Calculated properties

Task: estimate the DFT (PBEsol) result for YWN3 in Pm.
Answer: volume 14.9 Å³/atom

Task: estimate the r2SCAN meta-GGA result for K2PtCl6-type rubidium hexachlorotitanate (remark: without LO-TO splitting).
Answer: highest zone-center phonon frequency 329 cm-1

Task: estimate the SevenNet-l3i5+D3(BJ) (machine-learned potential) result for anhydrous copper nitroprusside (CuFeC₅N₆O) (remark: without LO-TO splitting).
Answer: highest zone-center phonon frequency 2278 cm-1

Task: estimate the MS-PBEl result for GaTa₂C MAX phase in P6₃/mmc (under biaxial strain of -2.4% in the (0001) plane).
Answer: density of states within about 0.2 eV of the Fermi level 0.350 states/eV per atom, energy relative to the unstrained cell 15.58 meV/atom and mean in-plane stress, positive in tension -7.795 GPa

Q: What does r2SCAN meta-GGA give for platinum in P6₃/mmc (remark: without LO-TO splitting)?
A: The highest zone-center phonon frequency is 182 cm-1.

Q: What does r2SCAN meta-GGA give for In3GaP2As2 in Amm2 (+2.25% shear strain between [100] and [010])?
A: The energy relative to the unstrained cell is 0.943 meV/atom and the shear stress is 0.523 GPa.

Task: estimate the r2SCAN meta-GGA result for SrCa3S4 in P4/mmm (-0.75% uniaxial strain along [110]).
Answer: static dielectric constant 11.3

Task: estimate the TASK result for Cd₄S₃Se in P3m1.
Answer: calculated smallest direct gap 2.218 eV

Task: estimate the AM05 result for Be4S3O in P-43m.
Answer: lowest optical phonon at the zone centre (negative if imaginary) 239.4 cm⁻¹, mean electronic relative permittivity 5.229, long-wavelength refractive index (mean over directions) 2.287 and birefringence (extraordinary less ordinary index) 0.000

Task: estimate the r2SCAN+D3(BJ) result for Zr₃Te₅Se in R3.
Answer: volume 30.1 Å³/atom

Task: estimate the rVV10 result for BiSbSTe₂ in Cm (remark: without LO-TO splitting).
Answer: highest zone-center phonon frequency 200 cm-1

Q: What does DFT (PBEsol) give for Rh₆Mg₂C in Fm3̄m?
A: The bulk modulus is 216 GPa.